Within the learned potential PET-MAD, at its own relaxed structure and not DFT's, As5Cu5Sc2 [I4/mmm, #139] is found to have an equilibrium volume predicted by a machine-learned interatomic potential of 15.52 Å³ per atom, a MLIP formation energy (MLIP-relaxed structures) of -0.500 eV per atom and a formation energy with respect to competing phases, with relaxations and energies from the same ML interatomic potential of 33 meV per atom.
Within the learned potential PET-MAD, at its own relaxed structure and not DFT's, Sr6Sb2O11 [P1] is found to have an equilibrium volume predicted by a machine-learned interatomic potential of 16.11 Å³ per atom, a MLIP formation energy (MLIP-relaxed structures) of -2.621 eV per atom and a formation energy with respect to competing phases, with relaxations and energies from the same ML interatomic potential of 41 meV per atom.
Within the learned potential PET-MAD, at its own relaxed structure and not DFT's, Cs3Li3Y4O9 [P3m1] is found to have an equilibrium volume predicted by a machine-learned interatomic potential of 15.93 Å³ per atom, a MLIP formation energy (MLIP-relaxed structures) of -2.757 eV per atom and a formation energy with respect to competing phases, with relaxations and energies from the same ML interatomic potential of 66 meV per atom.
AcAlPtSi2 [I4mm, #107] was studied in the learned potential PET-MAD, at its own relaxed structure and not DFT's, where its equilibrium volume predicted by a machine-learned interatomic potential equals 19.96 Å³ per atom, its MLIP formation energy (MLIP-relaxed structures) equals -0.739 eV per atom and its formation energy with respect to competing phases, with relaxations and energies from the same ML interatomic potential equals 102 meV per atom.
BaGeLi [Pnma, #62] was studied in the learned potential PET-MAD, at its own relaxed structure and not DFT's, where its equilibrium volume predicted by a machine-learned interatomic potential equals 27.55 Å³ per atom, its MLIP formation energy (MLIP-relaxed structures) equals -0.466 eV per atom and its formation energy with respect to competing phases, with relaxations and energies from the same ML interatomic potential equals 97 meV per atom.
Within the learned potential PET-MAD, at its own relaxed structure and not DFT's, PtSe [R-3m] is found to have an equilibrium volume predicted by a machine-learned interatomic potential of 20.11 Å³ per atom, a MLIP formation energy (MLIP-relaxed structures) of -0.337 eV per atom and a formation energy with respect to competing phases, with relaxations and energies from the same ML interatomic potential of 60 meV per atom.
AcCd2Pd2 [I4/mmm, #139] was studied in the learned potential PET-MAD, at its own relaxed structure and not DFT's, where its equilibrium volume predicted by a machine-learned interatomic potential equals 22.82 Å³ per atom, its MLIP formation energy (MLIP-relaxed structures) equals -0.607 eV per atom and its formation energy with respect to competing phases, with relaxations and energies from the same ML interatomic potential equals 1 meV per atom.
Al2Be3Pt [R-3m, #166] was studied in the learned potential PET-MAD, at its own relaxed structure and not DFT's, where its equilibrium volume predicted by a machine-learned interatomic potential equals 11.33 Å³ per atom, its MLIP formation energy (MLIP-relaxed structures) equals -0.405 eV per atom and its formation energy with respect to competing phases, with relaxations and energies from the same ML interatomic potential equals 77 meV per atom.
Ag3Hg2 [P-3m1, #164] was studied in the learned potential PET-MAD, at its own relaxed structure and not DFT's, where its equilibrium volume predicted by a machine-learned interatomic potential equals 19.87 Å³ per atom, its MLIP formation energy (MLIP-relaxed structures) equals 0.066 eV per atom and its formation energy with respect to competing phases, with relaxations and energies from the same ML interatomic potential equals 66 meV per atom.
Al8Re4Sr [I4/mmm, #139] was studied in the learned potential PET-MAD, at its own relaxed structure and not DFT's, where its equilibrium volume predicted by a machine-learned interatomic potential equals 16.79 Å³ per atom, its MLIP formation energy (MLIP-relaxed structures) equals -0.279 eV per atom and its formation energy with respect to competing phases, with relaxations and energies from the same ML interatomic potential equals 51 meV per atom.
Within the learned potential PET-OMATPES, at its own relaxed structure and not DFT's, Ba3Gd4O9 [R3] is found to have an equilibrium volume predicted by a machine-learned interatomic potential of 17.67 Å³ per atom, a MLIP formation energy (MLIP-relaxed structures) of -3.399 eV per atom and a formation energy with respect to competing phases, with relaxations and energies from the same ML interatomic potential of 23 meV per atom.
Within the learned potential PET-MAD, at its own relaxed structure and not DFT's, Cd5Cu4Hg2S9 [C2, #5] is found to have an equilibrium volume predicted by a machine-learned interatomic potential of 22.20 Å³ per atom, a MLIP formation energy (MLIP-relaxed structures) of -0.488 eV per atom and a formation energy with respect to competing phases, with relaxations and energies from the same ML interatomic potential of 32 meV per atom.
Ba3H8Na2 [I4/mmm, #139] was studied in the learned potential PET-MAD, at its own relaxed structure and not DFT's, where its equilibrium volume predicted by a machine-learned interatomic potential equals 17.51 Å³ per atom, its MLIP formation energy (MLIP-relaxed structures) equals -0.480 eV per atom and its formation energy with respect to competing phases, with relaxations and energies from the same ML interatomic potential equals 61 meV per atom.
Within the learned potential PET-MAD, at its own relaxed structure and not DFT's, AgAl2AuBa4 [Pm, #6] is found to have an equilibrium volume predicted by a machine-learned interatomic potential of 35.67 Å³ per atom, a MLIP formation energy (MLIP-relaxed structures) of -0.407 eV per atom and a formation energy with respect to competing phases, with relaxations and energies from the same ML interatomic potential of 25 meV per atom.
Within the learned potential PET-MAD, at its own relaxed structure and not DFT's, Al2Li2MoN4 [P3m1, #156] is found to have an equilibrium volume predicted by a machine-learned interatomic potential of 9.52 Å³ per atom, a MLIP formation energy (MLIP-relaxed structures) of -1.021 eV per atom and a formation energy with respect to competing phases, with relaxations and energies from the same ML interatomic potential of 135 meV per atom.
Within the learned potential PET-OMat, at its own relaxed structure and not DFT's, BiO3Pr [P3m1, #156] is found to have an equilibrium volume predicted by a machine-learned interatomic potential of 16.16 Å³ per atom, a MLIP formation energy (MLIP-relaxed structures) of -2.232 eV per atom and a formation energy with respect to competing phases, with relaxations and energies from the same ML interatomic potential of 30 meV per atom.
CsN5YZr3 [P63mc, #186] was studied in the learned potential PET-MAD, at its own relaxed structure and not DFT's, where its equilibrium volume predicted by a machine-learned interatomic potential equals 14.75 Å³ per atom, its MLIP formation energy (MLIP-relaxed structures) equals -1.647 eV per atom and its formation energy with respect to competing phases, with relaxations and energies from the same ML interatomic potential equals 42 meV per atom.
Within the learned potential PET-MAD, at its own relaxed structure and not DFT's, AcGeIn [P3m1, #156] is found to have an equilibrium volume predicted by a machine-learned interatomic potential of 29.46 Å³ per atom, a MLIP formation energy (MLIP-relaxed structures) of -0.593 eV per atom and a formation energy with respect to competing phases, with relaxations and energies from the same ML interatomic potential of 33 meV per atom.
Within the learned potential PET-MAD, at its own relaxed structure and not DFT's, AlCa4Cu2Si3 [Amm2, #38] is found to have an equilibrium volume predicted by a machine-learned interatomic potential of 22.39 Å³ per atom, a MLIP formation energy (MLIP-relaxed structures) of -0.450 eV per atom and a formation energy with respect to competing phases, with relaxations and energies from the same ML interatomic potential of 43 meV per atom.